Q: What does SevenNet-0 (machine-learned potential) give for Mg2Bi2O7 [C2/m] (remark: without LO-TO splitting)?
A: The maximum zone-center phonon frequency (no LO-TO splitting) is 718 cm-1.

Task: estimate the MACE-MPA-0 (machine-learned potential) result for KLaTi2O6 [P4/mmm, No. 123].
Answer: volume 12.2 Å3/atom

Task: estimate the PBE+D3(BJ) result for TaNBr [P-3m1, No. 164].
Answer: N(E) within ~0.4 eV of EF 0.522 states/eV per atom

Q: What does GGA-PBE give for AuMgPb8 [C222] (remark: doubtful)?
A: The density of states at the Fermi level is 0.491 states/eV per atom.

Q: What does r²SCAN+D3(BJ) give for TiBr4 [C2/c, No. 15] (biaxially strained by +1.2% in the (001) plane)?
A: The E_strained − E_unstrained is 0.316 meV/atom and the half-trace of the in-plane stress tensor (compression negative) is 0.266 GPa.

Measurements on unstrained NaReO4 (I41/a) find a density of 5.39 g/cm³. Measurements on unstrained NaReO4 (scheelite, I41/a) find a = 5.362, c = 11.718 Å.
Q: What does GGA-PBEsol give for NaReO4 [I41/a] (+2.4% biaxial strain in the (001) plane)?
A: The a is 5.512 Å, the unit-cell parameter c is 11.32 Å, the D_calc is 5.273 g/cm^3, the mean nearest-neighbour distance is 1.873 Å, the d_min(O–first shell) is 1.752 Å and the first-shell O bond distance (max.) is 1.752 Å.

Task: estimate the LDA (VWN) result for PtCo3GeS2 [R-3m, No. 166].
Answer: N(E) within ~0.2 eV of EF 1.091 states/eV per atom, near-EF spin polarization 1.54 % and maximum local spin moment 0.530 μB

Q: What does GW (G0W0@PBE) give for InGaAlP3 [P3m1, No. 156]?
A: The calculated lowest direct bandgap is 1.832 eV.

Q: What does GGA-PBEsol give for defect chalcopyrite CdIn2Te4 (+1.6% axial strain in the [001] direction)?
A: The mean transverse strain ε_trans is -0.574 %.

Q: What does r²SCAN+rVV10 give for Fe2Co3Ag3 [P4mm, No. 99] (-0.75% axial strain in the [001] direction)?
A: The N(E) within ~0.2 eV of EF is 0.627 states/eV per atom and the maximum local spin moment is 3.136 μB.

Q: What does PET-MAD-S 1.6 (machine-learned potential) give for WReS6 [P4/mmm, No. 123] (remark: without LO-TO splitting)?
A: The maximum zone-center phonon frequency (no LO-TO splitting) is 485 cm-1.

Q: What does MS2 give for Na3RbF4 [Imma, No. 74] (ordering with Imma symmetry, 50% of pairs unlike)?
A: The calculated E_gap is 5.11 eV.

Q: What does GGA-PBEsol give for CaMg14Nb [P-6m2, No. 187] ((0001) in-plane biaxial strain of +1.6%, no out-of-plane cell relaxation)?
A: The N(E) within ~0.4 eV of EF is 0.620 states/eV per atom, the E_strained − E_unstrained is 3.513 meV/atom and the half-trace of the in-plane stress tensor (compression negative) is 1.487 GPa.

Q: What does PET-MAD-S 1.6 (machine-learned potential) give for RuCuAl4 [Cmmm, No. 65] (biaxially strained by +1% in the (100) plane)?
A: The volume is 14.1 Å3/atom.

Q: What does rigid-ion Morse (force field) give for BaCaTi2O6 [Pmm2, No. 25] (remark: doubtful: it relaxed to a cell whose proportions differ from the given one's by over 8%)?
A: The volume is 12.1 Å3/atom.

Q: What does BLYP give for a sheet of Mg2FeO6?
A: The calculated E_gap is 0.00 eV.